1. In2AlPdRh2Zr3 (space group Amm2): PBEsol electronic DOS in a window of about ±0.2 eV centered on the Fermi energy 0.529 states/eV per atom
2. Zr6IrSb2 (space group P-62m), +2.4% biaxial strain in the (0001) plane: vdW-DF-cx electronic DOS in a window of about ±0.2 eV centered on the Fermi energy 0.716 states/eV per atom
3. Pt2GeSi (space group P4/nmm), lattice fixed to that of Ni2GeSi: HSE06 electronic DOS in a window of about ±0.2 eV centered on the Fermi energy 0.082 states/eV per atom
4. Al2TeS (space group P4/mmm): AM05 electronic DOS in a window of about ±0.2 eV centered on the Fermi energy 0.346 states/eV per atom, avg. Fermi velocity v_F 8.563 10⁵ m/s
5. Ta3WB3 (space group R3m), on the lattice of Ta3WC3: PBEsol electronic DOS in a window of about ±0.2 eV centered on the Fermi energy 0.408 states/eV per atom
6. Sn2Cu4MgSr (space group R-3m): PBEsol electronic DOS in a window of about ±0.2 eV centered on the Fermi energy 0.304 states/eV per atom
7. KPdF6 (space group R-3m), -3.6% uniaxial strain along [1-100], other dimensions held: r2SCAN electronic DOS in a window of about ±0.2 eV centered on the Fermi energy 1.002 states/eV per atom, strain energy E_s 4.821 meV/atom, uniaxial stress (+ tensile, − compressive) -2.633 GPa
8. 1T-MnTe2 (space group P-3m1): HSE06 electronic DOS in a window of about ±0.2 eV centered on the Fermi energy 0.336 states/eV per atom, spin polarization near the Fermi level 59.45 %, largest on-site spin moment 3.900 Bohr magnetons [experimental value: MnTe2 (cubic, Pa-3): ordered moment = 5 μB (for Mn, 4.2 K)]
9. Ag3Pt4W (space group I4/mmm): r2SCAN+rVV10 electronic DOS in a window of about ±0.2 eV centered on the Fermi energy 0.459 states/eV per atom
10. Ag2Pd3 (space group P4/mmm), (001)-plane biaxial strain: +1%: AM05 electronic DOS in a window of about ±0.2 eV centered on the Fermi energy 0.875 states/eV per atom
11. Al3PdRh2Hf3 (space group P-62m): mBEEF electronic DOS in a window of about ±0.2 eV centered on the Fermi energy 0.456 states/eV per atom
12. Al3Cu2Au (space group P4/mmm): r2SCAN electronic DOS in a window of about ±0.2 eV centered on the Fermi energy 0.232 states/eV per atom
13. Mn3Fe3PtCo (space group P4mm), +0.75% biaxial strain in the (001) plane: BEEF-vdW (remark: doubtful) electronic DOS in a window of about ±0.2 eV centered on the Fermi energy 1.238 states/eV per atom, spin polarization near the Fermi level -11.70 %, largest on-site spin moment 2.245 Bohr magnetons
14. Sn2Cu3Co3 (space group Amm2): vdW-DF2 electronic DOS in a window of about ±0.2 eV centered on the Fermi energy 0.901 states/eV per atom, spin polarization near the Fermi level -40.52 %, largest on-site spin moment 0.972 Bohr magnetons
15. Al2CoRh (space group Fm-3m): SCAN+rVV10 electronic DOS in a window of about ±0.2 eV centered on the Fermi energy 0.318 states/eV per atom, avg. Fermi velocity v_F 4.024 10⁵ m/s
16. SnVO2 (space group R-3m): PBEsol electronic DOS in a window of about ±0.2 eV centered on the Fermi energy 0.985 states/eV per atom, avg. Fermi velocity v_F 2.016 10⁵ m/s, spin polarization near the Fermi level 89.34 %, largest on-site spin moment 1.708 Bohr magnetons
17. Sn3S3Se2Te (space group P3m1), (0001) in-plane biaxial strain of +1.6%, no out-of-plane cell relaxation: rev-vdW-DF2 (remark: doubtful: the average over energy may be far from the value at the Fermi level itself, and can even change the other way) electronic DOS in a window of about ±0.2 eV centered on the Fermi energy 0.176 states/eV per atom
18. ZnPt4Nb2Mg (space group R-3m): r2SCAN electronic DOS in a window of about ±0.2 eV centered on the Fermi energy 0.632 states/eV per atom
19. V5Ge (space group Cmmm): PBEsol (remark: doubtful: the average over energy may be far from the value at the Fermi level itself, and can even change the other way) electronic DOS in a window of about ±0.2 eV centered on the Fermi energy 0.915 states/eV per atom
20. TiPd2 (space group I4/mmm): HSE06 electronic DOS in a window of about ±0.2 eV centered on the Fermi energy 0.425 states/eV per atom, avg. Fermi velocity v_F 4.902 10⁵ m/s
21. Cr2C (space group I4/mcm): r2SCAN electronic DOS in a window of about ±0.2 eV centered on the Fermi energy 0.792 states/eV per atom
22. La3ZnN (space group P4/mmm): PBEsol electronic DOS in a window of about ±0.2 eV centered on the Fermi energy 0.861 states/eV per atom, modulus of rigidity (Hill average) 32.44 GPa, Young's modulus (Voigt–Reuss–Hill average) 82.77 GPa, stiffness matrix element C11 99.63 GPa, stiffness matrix element C12 53.63 GPa, stiffness matrix element C13 36.03 GPa
23. Ti2FeSi2 (space group C2/m), (001)-plane biaxial strain: -3%: AM05 electronic DOS in a window of about ±0.2 eV centered on the Fermi energy 0.521 states/eV per atom
24. CoBaO2H (space group P4/mmm): PBEsol+SOC electronic DOS in a window of about ±0.2 eV centered on the Fermi energy 0.612 states/eV per atom, largest on-site spin moment 1.579 Bohr magnetons, maximum absolute local orbital moment 0.080 Bohr magnetons